DFT results

r2SCAN on r2SCAN+rVV10 geometries gives a free-standing (111) film of 5 cation layers cut from cubic P-43m HfO2 (at -3% biaxial strain, bare, held to its symmetry) (remark: not checked against measurements; keeps its phase only while its symmetry is held) a surface energy (mean of both faces, relative to the equally strained crystal) of 0.95 J/m^2, an energy above the unstrained bulk P21/c phase of 476.9 meV per cation and a vacuum level on the side the polarization points toward minus that on the opposite side of -0.58 eV.
r2SCAN on r2SCAN+rVV10 geometries predicts that a free-standing (010) slab of monoclinic (P21/c) Hf0.5Zr0.5O2 with 6 cation layers (alternating planes of hafnium and zirconium, oxygen atoms added as peroxide, 2 on each face per 27 Å² cell) (remark: not checked against measurements) has a surface energy (mean of both faces, relative to the crystal and free O2 at 0 K) of 1.54 J/m^2, an E_rel w.r.t. monoclinic P21/c bulk and O2(g) at 0 K of 426.9 meV per cation, an energy to add oxygen from O2 to the adsorbate-free film as peroxide, per added atom (negative if downhill) of 0.067 eV and an unsigned vacuum potential jump ΔV_vac between opposite faces of 0.02 eV.
r2SCAN+rVV10 gives a free-standing (100) film of 6 cation layers cut from polar orthorhombic (Pca21) ZrO2 (polar axis c, with 1 × (O added as a peroxide) on each face per 26 Å² cell) (remark: not checked against measurements; it may have no barrier to the lower form; only metastable) a surface energy (mean of both faces, relative to the crystal and free O2 at 0 K) of 1.73 J/m^2, an E_rel w.r.t. monoclinic P21/c bulk and O2(g) at 0 K of 497.5 meV per cation, an energy to add oxygen from O2 to the adsorbate-free film as peroxide, per added atom (negative if downhill) of -0.061 eV, an E_rel with respect to the lowest minimum located for this film of 8 meV per cation, an unsigned vacuum potential jump ΔV_vac between opposite faces of 0.00 eV and an ionisation potential shift relative to the clean slab (measured from the bulk valence band maximum, averaged over the two faces) of -0.09 eV.